Calculated properties

compound & space group & method & result \\
\hline
FeO6PaRa2 & #225 & r2SCAN+U & max. NQR freq. (O) 0.369 MHz \\
ordered BaHf0.5Ti0.5O3 & #225 & DFT (r2SCAN) & max. NQR freq. (O) 0.266 MHz \\
LiMg(NH3)2(BH4)3 & P63/m & DFT (r2SCAN) & max. NQR freq. (N) 2.41 MHz \\
Fr2KLaCl6 & Fm-3m & r2SCAN+rVV10 & max. NQR freq. (Cl) 0.407 MHz \\
Fr2I6KY & #225 & r2SCAN+rVV10 & max. NQR freq. (I) 55.3 MHz \\
Fr2TlGaCl6 & Fm-3m & r2SCAN+rVV10 & max. NQR freq. (Cl) 13.5 MHz \\
Sr2LaSbO6 & Fm-3m & DFT (r2SCAN) & max. NQR freq. (O) 0.804 MHz \\
Ag4MnCl6F & F-43m & r2SCAN+U+rVV10 & max. NQR freq. (Cl) 14.3 MHz; electric field gradient Vzz at F 0.00 ×10²¹ V/m² \\
Cl6Cs2CuSc & #225 & r2SCAN+rVV10 & max. NQR freq. (Cl) 8.62 MHz \\
AcMn3Cr4O12 & Im-3 & r2SCAN+U & max. NQR freq. (O) 1.12 MHz \\
As2Cu2LiY & #164 & DFT (r2SCAN) & max. NQR freq. (Cu) 6.75 MHz; electric field gradient Vzz at As -0.47 ×10²¹ V/m²; EFG asymmetry parameter η at the As site 0.00; unsigned quadrupole coupling constant (QCC) of As 3.51 MHz; max. NQR freq. (As) 1.76 MHz \\
O6SnSr2Zr & #225 & DFT (r2SCAN) & max. NQR freq. (O) 0.626 MHz \\
Ba2CaFeO6 & #225 & r2SCAN+U & max. NQR freq. (O) 1.25 MHz \\
K2O6SnU & #225 & DFT (r2SCAN) & max. NQR freq. (O) 1.25 MHz \\
CdCu3O12Ti4 & #204 & r2SCAN+U & max. NQR freq. (O) 0.469 MHz \\
K2N6NiO12Sr & #202 & r2SCAN+U & max. NQR freq. (N) 4.12 MHz; electric field gradient Vzz at O -20.1 ×10²¹ V/m²; EFG asymmetry parameter η at the O site 0.57; unsigned quadrupole coupling constant (QCC) of O 12.5 MHz; max. NQR freq. (O) 3.54 MHz \\
Cl6Li2Se & #148 & r2SCAN+rVV10 & max. NQR freq. (Cl) 20.4 MHz \\
Ca2CuH6Li & #225 & DFT (r2SCAN) & max. NQR freq. (H) 0.019 MHz \\
Ba2NiPtO6 & Fm-3m & r2SCAN+U & max. NQR freq. (O) 2.44 MHz \\
Ba2TmSbO6 & Fm-3m & DFT (r2SCAN) & max. NQR freq. (O) 1.26 MHz \\
BiCs2O6Pa & #225 & DFT (r2SCAN) & max. NQR freq. (O) 2.09 MHz \\
Br6HgNpPb & #163 & r2SCAN+rVV10 & max. NQR freq. (Br) 44.2 MHz \\
Ba2O6RhTi & #225 & DFT (r2SCAN) & max. NQR freq. (O) 1.74 MHz \\
ordered Mg0.25Cd0.75S & #215 & r2SCAN+rVV10 & max. NQR freq. (S) 2.33 MHz \\